additional Cl atom in a-W₄N, in one cell, at the highest saddle of the easiest endless path, with nearby atoms W 2.33, W 2.39, W 2.47, W 2.52, N 2.60, W 2.71, W 2.97 Å away
functional: r²SCAN
remark: a learned potential made the glass; no mode is imaginary here, as the unstable one also moves the host
vibrational frequency of Cl in the fixed host (lowest of three modes): 165 cm⁻¹
vibrational frequency of Cl in the fixed host (middle of three modes): 304 cm⁻¹
vibrational frequency of Cl in the fixed host (highest of three modes): 387 cm⁻¹

adsorbed Cl atom on the W(100) surface, chlorine coverage of 1.2 nm⁻², most stable position
functional: rev-vdW-DF2
vibrational frequency of Cl in the fixed host (lowest of three modes): 72 cm⁻¹
vibrational frequency of Cl in the fixed host (middle of three modes): 139 cm⁻¹
vibrational frequency of Cl in the fixed host (highest of three modes): 265 cm⁻¹